Computed values

| Formula | Space group | Case | Functional | Result | experimental value |
|---|---|---|---|---|---|
| Ir$_{3}$Ag | P4/mmm, #123 | - | DFT (PBEsol) | DOS near E$_{F}$ (about ±0.2 eV) 0.750 states/eV per atom; ⟨v$_{F}$⟩ 5.143 10⁵ m/s; Voigt–Reuss–Hill shear modulus 137.5 GPa; VRH-averaged elastic modulus E 353.9 GPa; elastic tensor component C$_{11}$ 556.6 GPa; elastic tensor component C$_{12}$ 133.7 GPa | - |
| antifluorite magnesium stannide | - | biaxially strained by -1.5% in the (001) plane | PET-MAD-S 1.6 (machine-learned potential) | min. optical phonon freq. at Γ (imag. as negative) 194.5 cm⁻¹ | - |
| zinc-blende gallium(III) phosphide | - | biaxially strained by +0.8% in the (001) plane | GW (G₀W₀@LDA) | computed energy band gap 2.11 eV | unstrained GaP (sphalerite, F-43m): band gap 2.24 eV (298 K) |
| VNbCS | R3m, #160 | - | MACE-MPA-0 (machine-learned potential) | min. optical phonon freq. at Γ (imag. as negative) 118.3 cm⁻¹ | - |